First-principles data

La<sub>2</sub>Nb<sub>2</sub>O<sub>5</sub>S<sub>2</sub> (I4/mmm, no. 139) was studied in r2SCAN+D3(BJ)-ATM, where its formation energy equals -2.91 eV per atom.